DFT results

With TM, we obtain for tetragonal LiMgIr8Zn2Ga4 in I4/mmm a density of states within about 0.4 eV of the Fermi level of 0.442 states/eV per atom.
Calculations on rhombohedral HfTi2Cr2N5 in R3m (R3m order with 10% unlike pairs) with PBEsol (remark: not the ground state) yield a density of states within about 0.4 eV of the Fermi level of 0.490 states/eV per atom, a spin polarisation near the Fermi level of 22.02 %, a largest spin moment on one atom of 2.244 μB and an energy relative to the R-3m order of 28.71 meV/atom.
Calculations on tetragonal SrLaCu2Al12 in I4/mmm (on the lattice of SrLaCu2Ga12) with PBEsol yield a density of states within about 0.4 eV of the Fermi level of 0.266 states/eV per atom.
Calculations on rhombohedral Nb2Co3Zn2 in R-3m (no spin) with LDA yield a density of states within about 0.4 eV of the Fermi level of 0.651 states/eV per atom.
Calculations on rhombohedral Y3Pd2Sn7 in R-3m with PBEsol yield a density of states within about 0.4 eV of the Fermi level of 0.597 states/eV per atom.
Calculations on Hf4Pt4Zn3Cd in P-1 (+2.4% biaxial strain in the (010) plane) with r2SCAN yield a density of states within about 0.4 eV of the Fermi level of 0.400 states/eV per atom, an energy relative to the unstrained cell of 16.90 meV/atom and a mean in-plane stress, positive in tension of 6.370 GPa.
With rev-vdW-DF2, we obtain for monoclinic MoTe2 (molybdenum ditelluride) in P2_1/m (+1.12% shear strain between [001] and [010]) a density of states within about 0.4 eV of the Fermi level of 0.377 states/eV per atom, an energy relative to the unstrained cell of 0.265 meV/atom and a shear stress of 0.300 GPa.
With r2SCAN+D3(BJ), we obtain for Ta2Sn3Te10 in P-3m1 a density of states within about 0.4 eV of the Fermi level of 0.487 states/eV per atom.